Computed values

## a P vacancy with added H near the interface of Al2O3 on In-terminated InP(001), 2.0 Å into the InP from interface 1, the upper cation-terminated (001) face of InP against Al2O3
HSE06 hybrid DFT results
remark: one site in one model; one charge is only metastable; includes a wider rearrangement of the stack; its depth differs with its charge; this method missed its lab check
energy of the 0/-1 transition level relative to the valence-band edge of InP: 1.41 eV
energy of the -1/-2 transition level relative to the valence-band edge of InP: 1.68 eV